Computed values

SbVSe4 (P-6m2), (0001) biaxial strain, ε = -2% by LDA → magnetic moment per atom 0.14 μB per atom
VO2 (Fm-3m) by PW91 → magnetic moment per atom 0.33 μB per atom